| formula | system | functional | remark | C_Q(¹⁷O) [MHz] | asymmetry η$_Q$ of the quadrupole coupling tensor |
|---|---|---|---|---|---|
| a-InGaZnO$_4$ (low density, 4.75 g/cc) | O atom (bonded to 1 In, 1 Ga and 1 Zn; 2.78 Å from the defect) at interstitial H (charge -1; as H on metal; nearest metals Zn at 1.7 Å, In at 1.8 Å, Zn at 2.9 Å, In at 3.2 Å and Ga at 3.3 Å) | r2SCAN | such values missed their lab check; a learned potential made the glass; usually not the lowest form at this charge | 4.87 | 0.66 |